First-principles data

Formula, Symmetry, Case, Theory, Remark, Result, experiment
Cu3AsS2Se2, C2, -, DFT-LDA, -, density of states within about 0.2 eV of the Fermi level 0.221 states/eV per atom, -
tetragonal SnNi3, I4/mmm, -, HSE06 hybrid DFT, -, lowest optical phonon at the zone centre (negative if imaginary) 164.5 cm⁻¹, -
LaLu2Cu, P4mm, -, HSE12s, -, bulk modulus 45 GPa, -
tetragonal In3LiBa, I-4m2, lattice parameters set to BaZnIn3 values, HSE06 hybrid DFT, without LO-TO splitting, top optical phonon 294 cm-1, -
TaNbAsN, Pmm2, -, DFT (PBEsol), -, energy of formation -0.67 eV/atom, -
D019 Fe3Sn, P63/mmc, +1.8% shear strain between [11-20] and [0001], r2SCAN meta-GGA, -, mean distance to the nearest neighbour 2.544 Å; longest distance from Fe to its first shell of neighbours 3.006 Å, -
orthorhombic GeS2, Pna21, -, TASK, -, calculated band gap 3.31 eV, "GeS2 (amorphous, glass): optical gap 3.2 eV (approximate)"
monoclinic Sn2GeSiO8, C2/m, -, r2SCAN meta-GGA, -, energy of formation -2.01 eV/atom, -